Compound & Space group & Case & Functional & Remark & Result \\
\hline
perovskite cell of 4 SrTiO$_3$ units with 1 of its titanium atoms replaced by hafnium & - & P1 phase, (110) film, biaxial strain of -2%, a ≤ b in pseudocubic notation & DFT (PBEsol) & the same calculation in r2SCAN+rVV10 missed its lab check; for one orientation of the dopants; the cell is polar, so this may be a frozen ferroelectric's response; r2SCAN+rVV10 missed a lab check of how strain shifts anatase's soft mode; omits the quantum motion that keeps real SrTiO3 non-polar & soft-mode frequency along a 51 cm-1; soft-mode frequency along b 145 cm-1; soft-mode frequency along c 64 cm-1; soft-mode share of the ionic permittivity along a 0.11; soft-mode share of the ionic permittivity along b 0.13; soft-mode share of the ionic permittivity along c 0.87 \\
gas-phase reaction [HfEt4]2 → 2 HfEt4 & - & - & ωB97M-V//PBE0-D3(BJ) & not checked against measurements & dissociation enthalpy at 298 K 66.2 kJ/mol; Gibbs energy of reaction at 298 K and 1 bar -18 kJ/mol; Gibbs energy of reaction at 500 K and 1 bar -70 kJ/mol; Gibbs energy of reaction at 700 K and 1 bar -120 kJ/mol \\
gaseous Ru(C4H6)(CO) & - & name: (butadiene)(carbonyl)ruthenium & binary-encounter-Bethe (BEB) theory on Hartree-Fock orbitals with an ωB97M-V threshold & not checked against measurements; Hartree-Fock's electronic state may differ from DFT's & electron-impact ionization rate coefficient (Maxwellian electrons, kT = 2 eV) 8.7e-16 m³/s; electron-impact ionization rate coefficient (Maxwellian electrons, kT = 3 eV) 5.3e-15 m³/s; electron-impact ionization rate coefficient (Maxwellian electrons, kT = 5 eV) 2.8e-14 m³/s; electron-impact ionization rate coefficient (Maxwellian electrons, kT = 10 eV) 1.3e-13 m³/s \\
cubic HfO$_2$ (111) slab model (space group P-43m, 5 cation layers, no substrate) & - & 4 H$_2$O adsorbed on each surface per 44 Å² cell & r2SCAN+rVV10 & not checked against measurements; the film left that phase as it relaxed, and what it became depends on the search; some molecules are loosely bound and turn easily; sensitive to the arrangement of H & spacing between cation layers 1 and 2 (counted from the face with the higher vacuum level) 3.089 Å; spacing between cation layers 2 and 3 (counted from the face with the higher vacuum level) 3.105 Å; spacing between cation layers 3 and 4 (counted from the face with the higher vacuum level) 3.112 Å; spacing between cation layers 4 and 5 (counted from the face with the higher vacuum level) 3.114 Å \\
3C-SiC & F-43m & Cl on C's site, charge +3, no free-carrier scattering, 1e20 defects/cm³ & PBEsol (partly with r2SCAN force constants) + T-matrix and Boltzmann transport & the same calculation in r2SCAN missed its lab check on dopants that give free carriers; from a small supercell, whose images affect the defect strongly & mean phonon-defect scattering rate from the mass change alone (2 THz) 0.055 ns⁻¹; mean phonon-defect scattering rate from the mass change alone (3 THz) 0.32 ns⁻¹; mean phonon-defect scattering rate from the mass change alone (4 THz) 1.2 ns⁻¹; mean phonon-defect scattering rate from the mass change alone (6 THz) 12 ns⁻¹; mean phonon-defect scattering rate from the mass change alone (8 THz) 45 ns⁻¹; mean phonon-defect scattering rate from the mass change alone (12 THz) 20 ns⁻¹ \\
Cu substituting for Sc at the Σ11 (113)[1-10] symmetric tilt grain boundary in L12 Al3Sc & - & most stable site, one solute atom per 1.11 nm² & DFT (r2SCAN) & - & shortest Cu-Al distance from the solute 2.41 Å; shortest Cu-Sc distance from the solute 2.87 Å; Bader charge of the Cu solute -1.29 e; Voronoi volume of the Cu solute 16.1 Å³ \\
reaction of the F⁻ anion with Si(OH)F$_2$–OSiH$_3$ (model compound for SiO$_2$) that cleaves the Si–O linkage in water & - & with 3 extra explicit water molecules and 1 M etchant, via an associative route & ωB97M-V/C-PCM//B3LYP-D4 & this method missed its lab check; the change with temperature is unreliable & log10 of the Eyring rate per bond in s⁻¹ (80 °C, 1 mol/L of etchant) 2.2 \\
low-density amorphous InGaZnO$_4$ (5.24 g/cm³) & - & O atom (bonded to 1 In and 2 Ga; 3.73 Å from the defect) at an O vacancy holding one H (charge -1; as H on metal; the missing O was bonded to 1 In and 2 Zn; nearest metals In at 1.7 Å, Zn at 1.8 Å, Zn at 1.9 Å, Zn at 2.5 Å and Zn at 3.2 Å) & DFT (r2SCAN) & not checked against measurements; a learned potential made the glass; metals trap two of the electrons, and in HSE06 such forms are almost never as stable as charge +1; without the cell's charged background, about 0.2 eV higher per unit of positive charge; with the core hole its sign may differ & initial-state O 1s binding-energy shift (relative to its element's mean in the defect-free film) -0.09 eV; initial-state O 1s binding-energy shift (relative to the same atom without the defect) 0.00 eV \\
reaction AlH(CH3)2* → Al(CH3)2* + H* on Al-terminated θ-CuAl2(001) precovered with 2.2 acac per nm² & - & 1.83 nm² cell, acac: acetylacetonate & optB88-vdW//rev-vdW-DF2 & the same calculation in rev-vdW-DF2 missed its lab check on clean surfaces' barriers; the layer has a lower arrangement that the search missed; the surface itself rearranges; counts from the reactant's rearranged layer & energy of the transition state relative to the gas-phase reactant -0.92 eV \\
clean Ir(111) surface & - & intact adsorbed CF2, adsorption density 0.98 nm⁻² & r2SCAN on r2SCAN+rVV10 geometries & - & work function with the adsorbate 5.76 eV \\
hexafluoroacetylacetone (enol) adsorbed on hydroxylated anatase TiO2(001), with 4.7 terminal OH per nm² & - & molecular adsorbate, areal density 0.78 nm⁻² & r2SCAN+rVV10 & the real surface's reconstruction is left out & net Bader charge on the adsorbate -0.01 e; vacuum level shift on adsorption -0.11 eV \\
In-Ga-Zn oxide (amorphous, 1:4:1 metal atomic ratio) & - & O atom (bonded to 1 In and 2 Ga; 3.09 Å from the defect) at an O vacancy (charge +2; the missing O was bonded to 1 In and 2 Ga; nearest metals Ga at 2.6 Å, In at 2.7 Å, Ga at 3.1 Å, Ga at 3.3 Å and Zn at 3.4 Å) & HSE06 on r2SCAN geometries & such values missed their lab check; a learned potential made the glass; includes a lasting rearrangement of the glass & quadrupole coupling C_Q of ¹⁷O 6.41 MHz \\
Al(N(CH$_3$)$_2$)3 on the Al termination of Al$_3$Ti(110) & - & - & r2SCAN+rVV10//rev-vdW-DF2 & the same calculation in rev-vdW-DF2 missed its lab check on binding energies & harmonic free energy of adsorption at 10 Pa (200 °C) -1.28 eV; harmonic free energy of adsorption at 10 Pa (300 °C) -0.96 eV; harmonic free energy of adsorption at 10 Pa (400 °C) -0.65 eV \\
bare, unpassivated (0001) surface of the α polymorph of Al$_2$O$_3$ & - & C atom (bonded to H and 2 C, and to Al of the surface) of intact adsorbed thiophene, adsorption density 0.73 nm⁻² & HSE06 ΔSCF on r2SCAN+rVV10 geometries & its lab check passed, but had no case like this & core-level C 1s binding energy (from the vacuum level of the adsorbate-free surface, calibrated to one measured line) 290.78 eV \\
fragmentation of adsorbed Mo(PF$_3$)$_6$ into Mo(PF$_3$)$_5$ and PF$_3$ adspecies on Si-terminated Mo$_3$Si(110) & - & - & harmonic transition-state theory on optB88-vdW//rev-vdW-DF2 & the same calculation in rev-vdW-DF2 missed its lab check on barriers; a ligand is bound by another atom than usual & log10 of the backward rate constant in s⁻¹ (300 °C, per site at unit coverages) -5.0 \\
gas-phase ion-pair dissociation e⁻ + SiF$_2$BrI → SiF$_2$I⁺ + Br⁻ + e⁻ & - & - & PBE0-D3(BJ)//ωB97X-D3(BJ) & not checked against measurements & thermochemical threshold energy at 0 K 8.90 eV \\